Simulation summary

fluorinated anatase TiO2(101), with 5.2 terminal F and 5.2 bridging F per nm², etch step *TiF2 + *O + HF(g) + H2O(g) → *TiF2-F + *O-H + H2O(g), where F is shared with Ti (HF splitting its H-F bond over TiF2 and O, with H2O as the proton's relay), lateral cell area of 1.16 nm² by rev-vdW-DF2//r2SCAN+rVV10 (remark: not checked against measurements; the product is barely a minimum) => reaction energy with products still adsorbed, relative to the separated reactants -0.04 eV, energy to desorb the gaseous product 0.67 eV
amorphous Si₂N₂O with NH₂, OH and NH surface densities of 1.7, 3.4 and 3.4 nm⁻², respectively, etch step (*NH)2(*O)Si(OH) + HF(g) + H2O(g) → (*NH)2(*O)SiF + H2O(g) + H2O(g) (HF replacing OH, with H2O as the proton's relay), 1.18 nm² slab cell, reaction at the Si with starting bonds of 1.62 and 1.66 Å to O and 1.70 and 1.73 Å to N, of which the 1.62 Å one is cleaved by HSE06-D3(BJ)//r2SCAN+rVV10 (remark: not checked against measurements; its edge-sharing tetrahedra may be unusually reactive; one patch of a glass that a learned potential made; one site of one small amorphous model; the surface is metastable, as it has a lower form) => reaction energy from separated reactants to separated products -0.24 eV, relative energy of the adsorbed product state (separated reactants = 0) -0.95 eV, product desorption energy (total for both gas molecules) 0.71 eV
reaction Ti(CH3CH(CH3)O)2* → Ti(CH3CH(CH2)O)(CH3CH(CH3)O)* + H* on Si/Ti-terminated Ti5Si3(0001) by r2SCAN+rVV10//rev-vdW-DF2 (remark: this method puts whole depositions too far uphill; run without spin, with rev-vdW-DF2's change with spin added; the program warned about an electronic state) => reaction energy E_rxn, non-interacting separate adsorbates -1.72 eV
BPSG with an atomic ratio B:P:Si = 3:2:14 (modeled as Si₂₈B₆P₄O₇₅), reaction Si-O + CH3OH → Si-OCH3 + H-O of one molecule with one Si-O bond, single typical site: bond length 1.61 Å, Si under attack with 4 O neighbors, departing O with 2 Si neighbors and a bond angle of 137° by r2SCAN+rVV10 (remark: this method missed its lab check on reaction energies; the glass is a bond-switching model) => net reaction energy E_rxn (reference: molecule in vacuum and empty glass matrix, negative values favorable) 0.44 eV
dissociation of adsorbed CH₃CH₂CH₂CH₂ into CH₃CH₂CH₂CH* and H* on Al-terminated Ni₂Al₃(101̄1) by RPBE//rev-vdW-DF2 (remark: not checked against measurements) => reaction energy E_rxn, non-interacting separate adsorbates -0.08 eV
reaction HfCpNCl2* → HfNCl2* + (Cp)* on Hf/N-terminated HfN(100) by rev-vdW-DF2 (remark: this method puts whole depositions too far uphill) => reaction energy E_rxn, non-interacting separate adsorbates -0.18 eV
hydroxylated monoclinic-phase HfO₂(1̄11) at 2.3 terminal OH, 2.3 bridging OH and 2.3 H₂O per nm², reaction O-H* + HfCl4 → O-HfCl3* + HCl (first ligand exchange), periodic cell with a 1.31 nm² cross section by HSE06-D3(BJ)//r2SCAN+rVV10 (remark: not checked against measurements) => reaction energy at the best site found, after byproduct desorption and relative to the separated reactants -2.16 eV
2×1-reconstructed clean Si(001) surface at +1.5% biaxial in-plane strain, reaction In (adatom) + Si (top layer) → In (top layer) + Si (adatom) (an adatom's exchange into the top layer), 2.44 nm² slab cell by RPBE//r2SCAN+rVV10 (remark: not checked against measurements; its electronic state is in doubt) => reaction energy 0.89 eV
CF₂C(O)CHC(CF₃)O loss from adsorbed Cu(CF₂C(O)CHC(CF₃)O) to give Cu* + CF₂C(O)CHC(CF₃)O* on Al/Cu-terminated η2-CuAl(001) (b < c < a setting) by RPBE//rev-vdW-DF2 (remark: this method puts whole depositions too far uphill) => reaction energy E_rxn, non-interacting separate adsorbates -0.40 eV
the reaction HCOOH* → COOH* + H* on Ru(0001) precovered with 5.9 O per nm², 1.02 nm² cell by optB88-vdW//rev-vdW-DF2 (remark: not checked against measurements) => reaction energy E_rxn, non-interacting separate adsorbates 0.06 eV
reaction Ni(dmap)* → Ni* + dmap* on Al-terminated NiAl(100), dmap: 1-dimethylamino-2-propoxide by RPBE//rev-vdW-DF2 (remark: this method puts whole depositions too far uphill) => reaction energy E_rxn, non-interacting separate adsorbates 0.19 eV
Al₀.₅Ga₀.₅N(0001) with H covering the rest of the surface, reaction NH2* + H* → NH3(g) (recombinative desorption) at two neighbouring top atoms (Ga-NH2 and Ga-H), H on 75% of the outermost-layer atoms, 1.02 nm² cell by HSE06-D3(BJ)//r2SCAN+rVV10 (remark: not checked against measurements; one random arrangement of the alloy; the initial surface has a lower form; the surface rearranged as it relaxed) => reaction energy to the separated products 3.10 eV, ΔE to the adsorbed products (before desorption) 1.17 eV
the reaction Sc(Me-amd)Cp2* + H* → Sc(Me-amd)(Cp)* + CpH* on Sc/Si-terminated ScSi(010) (axes c < a < b), Me-amd: N,N'-dimethylacetamidinate by optB88-vdW//rev-vdW-DF2 (remark: this method puts whole depositions too far uphill; an adsorbate's ring lies on the surface, and has nearly left its metal) => reaction energy E_rxn, non-interacting separate adsorbates 0.36 eV
the reaction BH3* → BH2* + H* on Mo(110) precovered with 2.3 (Cp) per nm², 1.75 nm² cell by r2SCAN+rVV10//rev-vdW-DF2 (remark: not checked against measurements) => reaction energy E_rxn, non-interacting separate adsorbates -0.22 eV
Ge(111) with one Br on each top Ge atom, etch step (*Ge)2GeBr2 + F(g) → (*Ge)GeBr2F + *Ge• (F• breaking the Ge-Ge back bond; once the site has reacted with 1 Br2), lateral cell area of 1.25 nm² by rev-vdW-DF2//r2SCAN+rVV10 (remark: not checked against measurements; an adsorbed atom starts beneath the surface; includes the strain of a crowded layer; other bonds change too) => ΔE from the separated reactants to the product -5.30 eV
dissociation of adsorbed MeCp into cyclo[C(CH₂)CHCHCHCH]* and H* on Rh(100) by RPBE//rev-vdW-DF2 (remark: not checked against measurements) => reaction energy E_rxn, non-interacting separate adsorbates -0.19 eV